r²SCAN+rVV10 run on SnHf₂S₂Se₄ (#156) finished: theoretical density = 6.438 g/cm³, mean NN distance = 2.625 Å, a = 3.727 Å, lattice parameter c = 18.35 Å, ⟨d⟩ from the Hf site to its 6 NNs = 2.636 Å
DFT-HSE06 run on Sr₃SnH₂ (#63) finished: theoretical density = 3.911 g/cm³, mean NN distance = 2.600 Å, a = 9.548 Å, cell parameter along the b axis = 12.34 Å, lattice parameter c = 5.529 Å, ⟨d⟩ from the Sn site to its 8 NNs = 3.591 Å